Calculated properties

With CCSD(T)//ωB97X-D3(BJ), we obtain for the gas-phase electron-impact dissociative ionization IrO2I2 + e⁻ → O⁺ + IrOI2 + 2e⁻ (remark: not checked against measurements; some of this molecule's thresholds have a large triples correction) a reaction threshold energy from thermochemistry at 0 K of 16.97 eV.
With ωB97M-V//ωB97X-D3(BJ), we obtain for the gas-phase dissociative electron attachment e⁻ + MoFCl2 → MoCl2 + F⁻ (remark: not checked against measurements) a reaction threshold energy from thermochemistry at 0 K of 1.88 eV.
Calculations on dissociative electron capture by gaseous GeF(NH2)3 to give Ge(NH2)3 + F⁻ with CCSD(T)//ωB97X-D3(BJ) (remark: not checked against measurements) yield a reaction threshold energy from thermochemistry at 0 K of 2.37 eV.
Calculations on the gas-phase ion-pair formation e⁻ + BrF3 → BrF2⁺ + F⁻ + e⁻ with B2GP-PLYP-D3(BJ)//ωB97X-D3(BJ) (remark: not checked against measurements) yield a reaction threshold energy from thermochemistry at 0 K of 9.48 eV.
With B2GP-PLYP-D3(BJ)//ωB97X-D3(BJ), we obtain for the gas-phase dissociative ionization e⁻ + Mn(CO)2 → Mn(CO) + CO⁺ + 2 e⁻ (remark: not checked against measurements; spin-contaminated; a ligand is only loosely held, with no true bond) a reaction threshold energy from thermochemistry at 0 K of 14.54 eV.
With B2GP-PLYP-D3(BJ)//ωB97X-D3(BJ), we obtain for the gas-phase dissociative electron attachment e⁻ + HfCl(OMe)2 → HfCl(OMe) + OCH3⁻ (remark: not checked against measurements; the spin-orbit correction may lower a closed shell slightly too much) a reaction threshold energy from thermochemistry at 0 K of 3.59 eV.
Calculations on the gas-phase ion-pair formation e⁻ + As(NMe2)2 → As(NMe2)⁺ + NMe2⁻ + e⁻ with PBE0-D3(BJ)//ωB97X-D3(BJ) (remark: not checked against measurements) yield a reaction threshold energy from thermochemistry at 0 K of 8.75 eV.
With ωB97M-V//ωB97X-D3(BJ), we obtain for the electron-impact fragmentation of TeHBr gas into the cation TeH⁺ and the atomic anion Br⁻ (remark: not checked against measurements) a reaction threshold energy from thermochemistry at 0 K of 7.77 eV.
With ωB97M-V//ωB97X-D3(BJ), we obtain for dissociative ionization of gaseous Mo(C4H6)(CO)4 to Mo(C4H6)(CO)3⁺ + CO + 2e⁻ by electron impact (ligand: butadiene) (remark: not checked against measurements; far from the other functionals) a reaction threshold energy from thermochemistry at 0 K of 8.45 eV.
Calculations on the reaction InCl2(OSiH3)(g) + e⁻ → InCl2⁻(g) + SiH3O(g) with ωB97M-V//ωB97X-D3(BJ) (remark: not checked against measurements) yield a reaction threshold energy from thermochemistry at 0 K of 0.34 eV.
Calculations on the reaction OsBr4(g) + e⁻ → OsBr3⁻(g) + Br(g) with ωB97M-V//ωB97X-D3(BJ) (remark: not checked against measurements; a ground state's spin is unsure) yield a reaction threshold energy from thermochemistry at 0 K of -0.88 eV.
With ωB97M-V//ωB97X-D3(BJ), we obtain for the gas-phase dissociative ionization e⁻ + Co(allyl)(CO)3 → Co(CO)3 + allyl⁺ + 2 e⁻ (remark: not checked against measurements; the double hybrid and the other functionals disagree) a reaction threshold energy from thermochemistry at 0 K of 10.12 eV.
With r2SCAN-D4//ωB97X-D3(BJ), we obtain for the gas-phase dissociative ionization e⁻ + HNEtMe → CH3NHCHCH3⁺ + H + 2 e⁻ (parent molecule: ethylmethylamine) a reaction threshold energy from thermochemistry at 0 K of 9.05 eV.
Calculations on dissociative ionization of gaseous Rh(NH3) by electron impact yielding Rh⁺ + NH3 + 2 e⁻ with ωB97M-V//ωB97X-D3(BJ) (remark: not checked against measurements; an atom's spin-orbit lowering may be too small) yield a reaction threshold energy from thermochemistry at 0 K of 8.15 eV.
With B2GP-PLYP-D3(BJ)//ωB97X-D3(BJ), we obtain for dissociative ionization of gaseous Rh(PF3)2 to Rh(PF3)⁺ + PF3 + 2e⁻ by electron impact (remark: not checked against measurements) a reaction threshold energy from thermochemistry at 0 K of 9.55 eV.
With ωB97M-V//ωB97X-D3(BJ), we obtain for the gas-phase dissociative electron attachment e⁻ + RuCl2Br → RuClBr + Cl⁻ (remark: not checked against measurements) a reaction threshold energy from thermochemistry at 0 K of -1.21 eV.